Simulation summary

compound, symmetry, case, functional, remark, highest Γ-point phonon frequency [cm-1]
ScPdCuSn, No. 216, -, HSE06, without LO-TO splitting, 220
K2MgHfTe4, I-42m, -, PBEsol, without LO-TO splitting, 251
dititanium nitride, No. 164, cell parameters taken from Hf2N, HSE12s, without LO-TO splitting, 426
AuGeTe4, No. 12, "+2.4% biaxial strain in (010), no Poisson relaxation", PBEsol, without LO-TO splitting, 150
C49 HfSi2, Cmcm, +1% biaxial strain in the (010) plane, r2SCAN, without LO-TO splitting, 442
CaPtGeSi2, No. 107, -, PBEsol, without LO-TO splitting, 350
AgAuI2, No. 12, -, B1WC, without LO-TO splitting, 203
Au3Zn, No. 187, -, optB88-vdW, without LO-TO splitting, 219